Within r2SCAN+rVV10, Pb2Te5Tl2Zr (P41) (temperature: 300) is found to have a c-axis κ_lat at 300 K from first-principles Boltzmann transport (r²SCAN) of 0.75 W/m·K.

Within r2SCAN, ordered Ga0.5Al0.5BO3 (R-3) (temperature: 300) is found to have a c-axis κ_lat at 300 K from first-principles Boltzmann transport (r²SCAN) of 19.52 W/m·K.